First-principles data

Crystal & Symmetry & Case & Theory & Remark & Result \\
\hline
Ta(110) at a terrace loading of 3.3 F/nm² & - & etch step *TaF2 + *F → TaF3(g) (the Ta is an adatom, and takes F from the terrace), 1.23 nm^2 surface supercell & transition-state theory on r²SCAN+rVV10 & not checked against measurements; the products lie above the transition state & log10(k/s⁻¹) for barrier crossing at 25 °C -5.2; log10(k/s⁻¹) for barrier crossing at 250 °C 2.5; log10(k/s⁻¹) for barrier crossing at 600 °C 6.6 \\
amorphous In-Zn oxide (In:Zn = 1:1) & - & H atom (neighbours Zn at 1.77 Å (which has 3 O), In at 2.00 Å (5 O); nearest O at 2.85 and 2.88 Å) at an O vacancy holding one H (charge +1; as H on metal; the missing O was bonded to 1 In and 3 Zn; nearest metals Zn at 2.0 Å, In at 2.2 Å, Zn at 2.3 Å, In at 3.0 Å and Zn at 3.1 Å) & HSE06 on r²SCAN geometries & such values missed their lab check, which had only other elements; a learned potential made the glass; includes a lasting rearrangement of the glass & quadrupolar coupling C_Q(²H) 0.040 MHz; electric-field-gradient (EFG) asymmetry η 0.45 \\
amorphous-phase La2Si2O7 & - & reaction Si-O + H2S → Si-SH + H-O of one molecule with one Si-O bond, at one typical bond & rev-vdW-DF2 on r²SCAN+rVV10 geometries & barely checked against measurements; a learned potential made the glass; probably about 0.2 eV too low, to judge by coupled cluster on molecules; the search is unsure in glasses with a metal; many such bonds gave no path; a higher saddle may lie on the way & transition state energy E_TS (referenced to the free gas and pristine glass) 2.41 eV \\
the aqueous cleavage of the Si-Si bond of SiH3-SiH3 (a cluster model of silicon) by HF2⁻ & - & 6 further explicit waters, etchant at 1 mol/L, direct path with no adduct & ωB97M-V/C-PCM//B3LYP-D4 & this method missed its lab check & G(reactant complex) − G(separated reactants) at 25 °C 35.7 kJ/mol; relative free energy of the TS (Si-F formation, Si-Si cleavage and 2 H transfers, separated reactants = 0, 25 °C) 106.6 kJ/mol; free energy of the product complex with respect to the isolated reactants at 25 °C -71.8 kJ/mol \\
non-crystalline In-Ga oxide of metal composition In:Ga = 3:1 & - & O atom (bonded to 3 In and 1 Ga; 2.62 Å from the defect) at interstitial H (charge +1; as a hydroxyl; nearest metals Ga at 2.5 Å, In at 2.6 Å, In at 2.9 Å, In at 3.0 Å and In at 3.1 Å) & r2SCAN & such values missed their lab check; a learned potential made the glass & ¹⁷O quadrupole coupling C_Q (eQV_zz/h) -4.45 MHz; electric-field-gradient (EFG) asymmetry η 0.47 \\
hydroxylated hexagonal La2O3(0001) surface at a coverage of 10.0 OH nm⁻² & - & surface O atom (bonded to H and 2 La, and to Ta of the adsorbate; 0.1 Å above the adsorbate-free surface's top heavy atom) beside the adsorbed product of the step O-Ta(NtBu)(NEt2)2* + H2O → O-Ta(NtBu)(NEt2)(OH)* + HNEt2 (earlier: Ta(NtBu)(NEt2)3 binds at O-H and loses NEt2 as HNEt2), adsorption density 0.83 nm⁻² & r²SCAN ΔSCF on r²SCAN+rVV10 geometries & its lab check passed, but had no case like this; one of several forms of this termination; the surface is metastable, as it has a lower form; the product may have lower forms; a little less sure, as it converged slowly & O 1s binding energy (referenced to the vacuum level of the adsorbate-free surface, calibrated to one measured line) 534.75 eV \\
trigonal Ni2Al3 & P-3m1 & Li diffusion via vacancies, substitutional on the Ni site, paired with a Ni vacancy, chemical potentials limited by the elemental phases or spontaneous vacancy formation, competing compounds neglected & RPBE on r²SCAN geometries & the same calculation in r2SCAN missed its lab check; the whole cell distorts, so it may depend on the cell's size; diffusion in real samples may be far faster & Q with thermal equilibrium vacancies (Ni-rich limit) 4.17 eV; Q with thermal equilibrium vacancies (Al-rich limit) 2.68 eV \\
hexagonal ZnO (P63mc) with P substituting for 6.25% of the Zn atoms (2.6×10²¹ cm⁻³) & - & periodic array of neutral dopants, at the undoped r2SCAN lattice, site symmetry m & r2SCAN & the same calculation in HSE06 missed its lab check & [m_opt(SOC) − m_opt(no SOC)]/m_opt(no SOC) for the rigid-band pristine host with the same number of electrons 0.0 % \\
(0001)-oriented wurtzite Al0.75Y0.25N between short-circuited nitrogen-terminated HfN(111) electrodes & - & 8 cation planes in the film, cation-ordered with zigzag chains of the minority species, lattice mismatch taken up by straining the rock-salt HfN, sharp-interface monodomain model & RPBE on r²SCAN+rVV10 geometries & not checked against measurements; an electrode reconstructed & out-of-plane electric field in the film (negative when opposite to the polarization) -4.1 MV/cm \\
sphalerite-type cadmium telluride & - & P-on-Cd substitution (P_Cd) & r²SCAN+rVV10 & - & number of unpaired electrons (q = +1) 0.0; number of unpaired electrons (q = 0) 1 \\
zinc blende SiGe & - & Zn-on-Si substitution (Zn_Si), ordered alloy, total magnetic moment 1 μB for q = -1 and 0 μB for q = -2 & DD-r²SCAN & - & ΔQ in the one-dimensional configuration coordinate diagram (-1/-2) 1.49 amu^½ Å; largest atom displacement on changing charge state, -1/-2 0.06 Å \\
2H-aluminum nitride & - & B–B complex (B_Al–B_Al), charge +1, spin 1/2, about C1 symmetry, nucleus: N with 1 B at 1.60 Å and 2 Al at 1.94 to 1.96 Å, with the most spin & HSE06 & - & site-projected net spin of p character (PAW sphere) 0.518 electrons \\
an extra Co atom in amorphous Ta3N5 & - & charge +3, mean over cells' lowest sites & r2SCAN & this method missed its lab check; a learned potential made the glass & nearest-neighbor distance of Co 1.92 Å \\
Mg-doped BP (F-43m, 6.25% of B sites substituted, 2.7×10²¹ cm⁻³) & - & periodic charge-neutral doping, pristine r2SCAN lattice constants, SOC not included & TASK on r²SCAN geometries & not checked against measurements & E_VBM − E_F (pristine host, rigid bands, equal hole concentration) 0.623 eV; rigid-band DOS at E_F of the host at the same p-type carrier concentration 7e+21 per eV per cm³ \\
Si(NHSiH3)2(NH2)-NH2 + N(CH3)4⁺/OH⁻ reaction in water (Si–N cleavage, silicon nitride cluster model) & - & microsolvated by 3 additional H2O, c(preassociated etchant) = 1 mol/L, associative path & ωB97M-V/C-PCM//B3LYP-D4 & this method missed its lab check; in ωB97M-V/SMD it lies below a neighboring minimum, so is no barrier from that side & G_rel of the 2nd TS (H transfer, 25 °C, reference: reactants at infinite separation) 22.8 kJ/mol \\
anatase titanium dioxide & - & Cr-on-Ti substitution (Cr_Ti), charge 0, spin 1, about C2v symmetry, nucleus: O with 1 Cr at 1.89 Å and 2 Ti at 1.95 to 1.99 Å, 1.89 Å from the atom with the most spin, mean of 2 alike & r²SCAN on HSE06 geometries & in a test radical the isotropic part was over 25% off the all-electron value & isotropic ¹⁷O hyperfine constant A_iso 2.96 MHz; anisotropic ¹⁷O hyperfine coupling constant b (A∥ = a + 2b) -3.09 MHz \\
reaction Hf(CH3)(NH3)Cp2* → Hf(CH3)Cp2* + NH3* on Hf/N-terminated HfN(100) & - & - & rev-vdW-DF2 & - & stretched Hf-N bond length in the TS geometry (bond breaking) 2.91 Å; magnitude of the imaginary vibrational wavenumber at the saddle point, slab kept rigid 162 cm-1; Q_ads^TS (Bader, net) -0.33 e; zero-point energy contribution to the forward activation barrier 0.03 eV \\
HF2⁻/NH4⁺ etching of the Ge-H bond of the GeH2(GeH3)-H cluster (model for Ge) in water & - & adduct-free direct pathway, 1 M etchant as a preformed complex, 3 added explicit waters & r²SCAN-D4/SMD//B3LYP-D4 & this method missed its lab check; the change with temperature is unreliable; ωB97M-V's barriers for Ge and SiGe are far above those from measured etch rates & decadic logarithm of the Eyring–Polanyi rate per bond in s⁻¹ at 80 °C with the pre-formed etchant complex at 1 mol dm⁻³ -5.4 \\
beta-gallium oxide & - & Cl–C complex (Cl_O–C_O), charge 0, spin 1/2, on the O site with 3 Ga at a mean 1.91 Å and the O site with 4 Ga at a mean 2.01 Å, about Cs symmetry, nucleus: Ga with 4 O at 1.95 to 2.14 Å, 1 C at 1.97 Å and 1 Cl at 2.48 Å, 1.97 Å from the atom with the most spin, mean of 2 alike & r²SCAN on HSE06 geometries & this charge is never the stable one & ⁶⁹Ga quadrupolar coupling constant C_Q -51.2 MHz; spin density integrated over the atom's Voronoi cell 0.002 electrons \\
silicon (111) surface, initially bare with a (2×2) adatom and rest-atom structure, with 2.6 × 10¹⁴ Br atoms/cm² adsorbed & - & 1.53 nm^2 surface supercell & RPBE//r²SCAN+rVV10 & r2SCAN+rVV10 missed its lab check on level shifts & surface-modification-induced change in vacuum level relative to the electrostatic potential at the slab center 0.30 eV \\
isolated Ti adatom at the A step of stepped Ag(111) (square microfacet) & - & - & PBEsol & the adatom is metastable, as it's lower once it enters or rearranges the surface & step attachment energy at the ascending step edge, relative to the terrace (negative if bound to the step) -0.884 eV \\
a Si dangling bond (backed by two C and one O) near the interface of SiO2 on 3C-SiC(001) & - & 0.7 Å into the 3C-SiC from interface 1 & HSE06 & one site in one model; this method missed its lab check & isotropic hyperfine coupling constant A_iso of the 29Si nucleus with the most spin density, charge state 0 -781.8 MHz \\
polar orthorhombic (Pca21) Hf0.5Zr0.5O2 with Ba on 6.25% of the cation sites and compensating vacancies on 3.12% of the O sites & - & (001) film at 0% biaxial strain, one quasi-random Hf15Zr15Ba2O62 cell & r²SCAN+rVV10 & not checked against measurements & ⟨ε^S⟩, static relative permittivity 23.5; ε_⊥ (static, normal to the film plane, fixed strain) 25.9; tr(ε_∞)/3 4.84; static relative permittivity ε_r along the long axis a at constant strain 21.1; static dielectric constant along b at fixed strain 23.4; static dielectric constant along the polar c axis at fixed strain 25.9 \\
wurtzite AlN with Zn on 16.7% of the cation sites and Ti on 16.7% of the cation sites & - & (0001) film at +2% biaxial strain, one quasi-random Al32Zn8Ti8N48 cell, uniform polarization reversal through the layered hexagonal structure & HSE06 on r²SCAN+rVV10 geometries & - & calculated E_g (at the transition state) 1.3 eV \\
gas-phase dissociation Y(NH2)(NEtMe)2⁺ (rearranged) → Y(NH2)(NEtMe)⁺ (rearranged) + NEtMe & - & - & ωB97M-V//ωB97X-D3(BJ) & not checked against measurements & 0 K dissociation energy 1.94 eV \\
HfO2/Si(001) & - & Hf atom (bonded to 5 O at 1.96 to 2.17 Å and 1 Si at 3.08 Å; 1.9 Å from the defect's centre; 2.1 Å into the amorphous HfO2 from the interface) at an O vacancy (charge 0; 1.0 Å into the amorphous HfO2 from the interface) in a stack & HSE06 & one small model of the interface & IAO-derived net atomic charge q(Hf) in the ground state 1.46 e \\
Zr(N(CH3)2)Cp adsorbed on Al-terminated D023-ZrAl3(110) & - & - & rev-vdW-DF2 & - & net QTAIM charge on the adsorbate 0.02 e; adsorption-induced work function shift Δφ for a surface area of 1.47 nm² per adsorbate -0.56 eV; highest-frequency harmonic mode of the adsorbate 3151 cm-1 \\
non-crystalline In-Zn oxide of metal composition In:Zn = 1:5 & - & O atom (bonded to 2 In and 2 Zn; 3.45 Å from the defect) at an O vacancy with one H 2.2 Å away (charge -1; as H on metal; the missing O was bonded to 4 Zn; the metals nearest to the vacant site are Zn at 1.6 Å, Zn at 1.6 Å, Zn at 1.9 Å, Zn at 2.3 Å and Zn at 3.4 Å) & HSE06 on r²SCAN geometries & such values missed their lab check; a learned potential made the glass; it may ionize in a larger cell; metals trap two of the electrons, and in HSE06 such forms are almost never as stable as charge +1 & ¹⁷O quadrupole coupling C_Q (eQV_zz/h) 2.27 MHz \\
amorphous In-Ga-Zn oxide (In:Ga:Zn = 1:3:2) & - & O atom (neighbours Ga at 1.89 Å (which has 4 O), Zn at 1.93 Å (3 O), Ga at 1.96 Å (5 O); 2.99 Å from the defect) at an O vacancy (charge 0; the missing O was bonded to 2 Ga and 1 Zn; nearest metals Ga at 1.5 Å, Ga at 1.6 Å, Zn at 1.9 Å, Ga at 3.5 Å and Zn at 3.5 Å) & HSE06 on r²SCAN geometries & such values missed their lab check; a learned potential made the glass & ¹⁷O quadrupole coupling C_Q (eQV_zz/h) 5.11 MHz; electric-field-gradient (EFG) asymmetry η 0.23 \\
Pt substituting for one Si atom at a depth of 3.4 Å in Si/Ti-terminated TiSi(210) & - & unit-cell axes b < c < a & r²SCAN+rVV10 on rescaled rev-vdW-DF2 geometries & the same calculation in rev-vdW-DF2 missed its lab check on pure metals & substitution energy of Pt for Si relative to bulk Pt and bulk Si 0.35 eV; ΔE_seg (this site minus the equivalent site at 5.0 Å depth) -0.07 eV \\
an O vacancy near the interface of SiO2 on Si0.75Ge0.25(110) strained to Si & - & 0.1 Å into the Si0.75Ge0.25 from interface 1, total charge 0, reaction: Si-Si + H2O → Si-OH + H-Si & r2SCAN & one path at one site in one model; an end point may not be fully relaxed; not checked against measurements & barrier for the forward reaction 1.53 eV; activation energy for the reverse reaction, E_a,r 2.04 eV; total-energy change from initial to final state -0.51 eV \\
amorphous In-Ga-Zn-O (In:Ga:Zn = 3:1:1) & - & O atom (bonded to 1 In and 1 Ga at 1.81 to 2.04 Å), non-defective cell, melt-quench realization 8 & r²SCAN with semicore states & such values missed their lab check; a learned potential made the glass & ¹⁷O quadrupole coupling C_Q (eQV_zz/h) 5.11 MHz \\